Calculated properties

At the r2SCAN+rVV10 level, the reaction O-HfCl3* + glycol → O-HfCl2(OCH2CH2OH)* + HCl (co-reactant's ligand exchange; following O-H* + HfCl4 → O-HfCl3* + HCl; the grafted Hf is bonded to one O and one OH of the surface) on α-cristobalite SiO2(101) surface with a single-silanol density of 4.9 nm⁻² (periodic surface cell, 1.63 nm²) shows a d(H–Cl) at the TS (bond formed) of 1.57 Å, a d(Hf–O) at the TS (bond formed) of 2.04 Å, a R(O-H) in the transition-state geometry, bond broken of 1.18 Å, a R(Hf-Cl) in the transition-state geometry, bond broken of 3.56 Å and a lower bound on the imaginary frequency of the transition state of 100 cm^-1.